the reaction BHF2* → BHF* + F* on Mo(111); RPBE//rev-vdW-DF2; transition-state energy relative to the adsorbed reactant 0.39 eV; E$_{TS}$ − E(gas-phase reactant) -0.21 eV
CH$_3$NH$_2$* dissociation to CH$_2$NH$_2$* + H* at the (10$\bar{1}$1) surface of ruthenium; RPBE//rev-vdW-DF2; transition-state energy relative to the adsorbed reactant 0.79 eV; E$_{TS}$ − E(gas-phase reactant) 0.05 eV